Calculated properties

According to transition-state theory on optB88-vdW//r2SCAN+rVV10, Mo(CO)6 adsorbed on a full inhibitor layer of 2,2,6,6-tetramethyl-3,5-heptanedione (enol) (bound by Hthd → C11H19O2* + ½ H2; 1.3 per nm²), less one molecule per cell, on clean W(110) surface (surface cell area 1.48 nm²) (remark: not checked against measurements; the adsorbed molecule has taken so much charge that it has all but reacted; with estimated vibrations) has a Arrhenius activation energy of molecular desorption (250 °C) of 4.80 eV, a log10 of the rate constant of molecular desorption in s⁻¹ (150 °C) of -37.7, a log10 of the rate constant of molecular desorption in s⁻¹ (250 °C) of -26.7 and a log10 of the rate constant of molecular desorption in s⁻¹ (350 °C) of -19.3.